First-principles data

When gaseous MoO((CH3)3CNH)F3 is calculated with ωB97X-D3(BJ), the dipole moment is 5.94 D.
We ran harmonic transition-state theory on optB88-vdW//rev-vdW-DF2 on the dissociation of adsorbed N2O to adsorbed NO and N on Ir(111) with 3.1 preadsorbed acetylacetonate ligands per nm² (1.61 nm² cell, acac: acetylacetonate) (remark: the same calculation in rev-vdW-DF2 missed its lab check on clean surfaces' barriers; the layer rearranges into a lower form than its reference; the layer has a lower arrangement that the search missed; the barrier may be far too high, as the path may not begin at the reactant's lowest pose; the search may have missed a lower arrangement of the layer) and found that its log10 of the backward rate constant in s⁻¹ (300 °C, per site at unit coverages) is 0.0.
When the band of the Hf-N stretch of NH2 bonded to Hf and N (one mode per cell) at the reacting site after the step O-HfCl3* + N2H4 → O-HfCl2(NHNH2)* + HCl (earlier: HfCl4 binds at O-H and loses Cl as HCl) on OH-terminated α-cristobalite SiO2(101) with 4.9 single Si-OH groups per nm² (1.6 nm² cell) is calculated with rev-vdW-DF2 (remark: not checked against measurements; the product may have lower forms; less sure, as it couples to atoms that were held), the infrared intensity (per cell, field normal to the surface) is 24 km/mol.
When an O vacancy near the interface of orthorhombic Hf0.5Zr0.5O2(100) on amorphous Al2O3 (0.1 Å into the orthorhombic Hf0.5Zr0.5O2 from interface 2, at a site bonded to 1 Al + 1 Hf + 1 Zr) is calculated with HISS (remark: one site in one model; the same calculation in HSE06 missed its lab check), the transition level above valence band of orthorhombic Hf0.5Zr0.5O2 (+2/0) is 5.03 eV.
We ran harmonic transition-state theory on RPBE//rev-vdW-DF2 on the elementary step H2O* ⟶ OH* + H* on a Ru(0001) surface precovered with 4-isopropyltoluene at 0.6 nm⁻² (1.59 nm² cell, cymene: p-cymene) and found that its log10 of the forward rate constant in s⁻¹ (200 °C) is 6.2, its log10 of the forward rate constant in s⁻¹ (300 °C) is 7.2, its log10 of the forward rate constant in s⁻¹ (400 °C) is 8.0 and its log10 of the backward rate constant in s⁻¹ (300 °C, per site at unit coverages) is 5.0.
We ran HSE06 on La-site Bi (BiLa) in hexagonal lanthanum oxide (net spin 1 μB at charge +1 and 0 μB at charge 0) (remark: one charge is never the lowest (negative U)) and found that its mass-weighted displacement ΔQ between the charge states (+1/0) is 2.24 amu^½ Å and its largest displacement of an atom between the charge states (+1/0) is 0.14 Å.
When an O atom (bonded to 2 In and 2 Ga at 1.89 to 2.21 Å) in amorphous In-Ga-Zn oxide (In:Ga:Zn = 3:2:1) (defect-free, quenched sample 6) is calculated with r2SCAN with semicore states (remark: such values missed their lab check; a learned potential made the glass), the quadrupole coupling C_Q of ¹⁷O is 2.11 MHz.
We ran r2SCAN on interstitial O near the interface of SiO2 on Si(001) (model 2) (5.7 Å into the amorphous SiO2 from interface 2, bonded to 1 O + 1 Si at charge 0, bonded to 2 Si at charge -2, Fermi level at the VBM of Si, against O2 molecules) (remark: one site in one model; not checked against measurements) and found that its formation energy (charge 0) is 1.58 eV, its formation energy (charge -1) is 2.04 eV and its formation energy (charge -2) is 2.12 eV.
We ran HISS on Al2O3/Al0.25Ga0.75N(0001) interface with a nearby oxygen vacancy (1.1 Å into the amorphous Al2O3 from interface 1, the Ga face, (0001), of Al0.25Ga0.75N against Al2O3, total charge 0, reaction: the O vacancy + H2 → 2 H on its cations) (remark: one path at one site in one model; not checked against measurements) and found that its energy of the initial state relative to the neutral site alone and H2 in the gas is 0.81 eV, its energy of the transition state relative to the neutral site alone and H2 in the gas is 0.98 eV and its energy of the final state relative to the neutral site alone and H2 in the gas is -1.41 eV.
We ran rev-vdW-DF2//r2SCAN+rVV10 on the reaction OH(surface) + HF(g) → F(surface) + H2O(g) on (10-10) surface of GaN, capped with one OH per top-layer Ga and one H per top-layer N, in which 4.1 OH per nm² have been replaced by F (0.99 nm² cell) (remark: not checked against measurements) and found that its mean reaction energy (from zero up to this coverage) is -0.23 eV and its mean reaction energy (from 2.0 per nm² up to this coverage) is -0.23 eV.
We ran TASK on r2SCAN geometries on c-BN:Sn (F-43m) with Sn_B on 3.12% of B sites, 2.7×10²¹ cm⁻³ (periodic array of neutral dopants, at the undoped r2SCAN lattice, no spin-orbit coupling) (remark: the same calculation in HSE06 missed its lab check) and found that its Fermi level above the valence band edge is 5.934 eV, its optical effective mass of the electrons is 0.465 m_e and its unscreened plasma energy is 2.81 eV.
When O-site Se (SeO) in ordered inverse spinel zinc orthostannate in P4122 (on the 8d site with 3 Zn + 1 Sn neighbours at a mean 2.04 Å) is calculated with HSE06 (remark: the host's gap may be too narrow), the transition level above valence band (+4/+2) is 0.80 eV, the transition level below conduction band (+4/+2) is 2.51 eV, the transition level above valence band (+2/0) is 1.34 eV and the transition level below conduction band (+2/0) is 1.97 eV.
We ran r2SCAN-D4//ωB97X-D3(BJ) on the EI fragmentation of gaseous Cr(C6H6) to Cr⁺ (Cr(C6H6) + e⁻ → Cr⁺ + C6H6 + 2e⁻) (remark: not checked against measurements) and found that its thermochemical threshold energy at 0 K is 7.63 eV.
We ran DD-PBE0 on HSE06 geometries on Ga-site Mn (MnGa) in gallium phosphide (charge 0, spin 2, about C3v symmetry, nucleus: Ga with 4 P at 2.36 to 2.37 Å, 3.86 Å from the atom with the most spin, mean of 3 alike) (remark: the isotropic part lacks core polarization) and found that its isotropic ⁶⁹Ga hyperfine coupling a is 20.4 MHz and its axial ⁶⁹Ga hyperfine coupling b (A∥ = a + 2b) is 0.83 MHz.
We ran r2SCAN with a full core hole on an O atom (neighbours Ga at 1.97 Å (which has 6 O), In at 2.12 Å (6 O), Ga at 2.16 Å (5 O), In at 2.16 Å (6 O)) in amorphous In-Ga-Zn oxide (In:Ga:Zn = 1:4:1) (defect-free, quenched sample 3, 1 eV broadening, energy scale calibrated to ZnO's measured peak) (remark: such values missed their lab check; a learned potential made the glass) and found that its onset of the O K-edge absorption (where the cross-section reaches 0.25 Mb) is 532.13 eV, its centroid of the O K-edge absorption (over 528 to 548 eV) is 538.62 eV, its peak energy of the O K-edge absorption (1st of 2 peaks) is 534.7 eV and its peak energy of the O K-edge absorption (2nd of 2 peaks) is 539.8 eV.
When an H interstitial in amorphous In-Ga-Sn-Zn-O with atomic ratio In:Ga:Sn:Zn = 2:1:1:2 (145-atom sample no. 1) is calculated with DD-PBE0 (remark: a learned potential made the glass; not checked against measurements), the transition level below conduction band (+1/-1, between each charge's most stable site, counting only the hydride at -1) is -0.88 eV and the transition level below conduction band (+1/-1, between each charge's most stable site) is -0.55 eV.
We ran r2SCAN on an In atom (bonded to 5 O; 2.85 Å from the defect) at two interstitial H from a split H2 (charge 0; as one H on metal and a hydroxyl; the metals nearest to either H are In at 1.8 Å, Zn at 2.3 Å, Zn at 2.4 Å, In at 2.8 Å and In at 2.8 Å) in amorphous indium zinc oxide with an atomic In:Zn ratio of 5:1 (remark: not checked against measurements; a learned potential made the glass; with the core hole its sign may differ) and found that its initial-state In 1s binding-energy shift (relative to its element's mean in the defect-free film) is 0.35 eV and its initial-state In 1s binding-energy shift (relative to the same atom without the defect) is 0.33 eV.
When a free-standing (011) slab of polar orthorhombic (Pca21) HfO2 with 5 cation layers (polar axis c, bare) is calculated with HSE06 on r2SCAN+rVV10 geometries (remark: not checked against measurements; it may have no barrier to the lower form; only metastable), the vacuum level at the polarization's positive face minus that at its negative face is -1.65 eV.
We ran r2SCAN on the complex formed by O-site N and Cu-site Zn (NO–ZnCu) in cuprite cuprous oxide (charge 0, C3v symmetry, local vibrational mode: the 2nd highest of 2, 2-fold degenerate) and found that its share of the mode's kinetic energy (on the defect's N) is 0.77, its share of the mode's kinetic energy (on a Cu 1.82 Å from the defect's N, the higher in share of 2 such) is 0.06, its share of the mode's kinetic energy (on a Cu 1.81 Å from the defect's N) is 0.06 and its share of the mode's kinetic energy (on a Cu 1.82 Å from the defect's N, the lower in share of 2 such) is 0.06.
When an In atom (bonded to 5 O; 3.17 Å from the defect) at an O vacancy with one H 2.1 Å away (charge -1; as H on metal; the missing O was bonded to 2 Ga and 1 Zn; the metals nearest to the vacant site are Ga at 1.4 Å, Ga at 1.4 Å, Zn at 2.1 Å, In at 3.1 Å and Zn at 3.1 Å) in amorphous In-Ga-Zn oxide (In:Ga:Zn = 1:1:2) is calculated with LAK on r2SCAN geometries (remark: such values missed their lab check, which had only other elements; a learned potential made the glass; metals trap two of the electrons, and in HSE06 such forms are almost never as stable as charge +1; the sign means little, as η is near 1), the quadrupole coupling C_Q of ¹¹⁵In is -197 MHz.
We ran RPBE//r2SCAN+rVV10 on the reaction O-H* + InMe2(dmp) → O-InMe(dmp)* + CH4 (first ligand exchange; dmp = 3-dimethylaminopropyl) on hydroxylated bixbyite In2O3(111), with 3.4 bridging OH per nm² (1.78 nm² cell) (remark: r2SCAN+rVV10 missed its lab check on barriers; a higher saddle may lie on the way) and found that its activation barrier (from the adsorbed state) is 0.64 eV, its transition-state energy (relative to the separated reactants) is 0.84 eV, its reverse barrier (from the adsorbed products) is 1.24 eV and its overall barrier (largest rise from any state to a later one, desorption included) is 0.84 eV.
When Y at an Ru site in a-Ru50Zr50 (mean over sites) is calculated with r2SCAN (remark: not checked against measurements; a learned potential made the glass; some hops differ from the host atom's; only 2 sites gave a value; sites were chosen for an easy hop of the host's atom), the binding energy to a neighbouring Ru vacancy (positive if they attract) is -0.07 eV.
We ran G0W0@ωB97X-D3(BJ)//ωB97X-D3(BJ) on gaseous SOF (name: fluorooxosulfur) (remark: not checked against measurements) and found that its binding energy of occupied level 1 (counted from the highest, with levels of like energy grouped) is 10.1 eV, its binding energy of occupied level 2 (counted from the highest, with levels of like energy grouped) is 13.1 eV, its binding energy of occupied level 3 (counted from the highest, with levels of like energy grouped) is 13.5 eV, its binding energy of occupied level 4 (counted from the highest, with levels of like energy grouped) is 14.0 eV, its binding energy of occupied level 5 (counted from the highest, with levels of like energy grouped) is 14.7 eV and its binding energy of occupied level 6 (counted from the highest, with levels of like energy grouped) is 15.1 eV.
We ran HSE06 on r2SCAN geometries on the 3C polytype of SiC (F-43m) with magnesium substituting for 3.12% of the carbon at a dopant density of 1.5×10²¹ cm⁻³ (periodic array of neutral dopants, at the undoped r2SCAN lattice, site symmetry 3m, no spin-orbit coupling) (remark: not checked against measurements; another form is close in energy, and other methods may prefer it) and found that its shift on doping of the lowest level into which the conduction band edge splits is -0.594 eV, its spectral weight of the lowest level into which the conduction band edge splits is 9 %, its shift on doping of the second-lowest level into which the conduction band edge splits is -0.020 eV, its spectral weight of the second-lowest level into which the conduction band edge splits is 56 %, its shift on doping of the third-lowest level into which the conduction band edge splits is 0.072 eV and its spectral weight of the third-lowest level into which the conduction band edge splits is 31 %.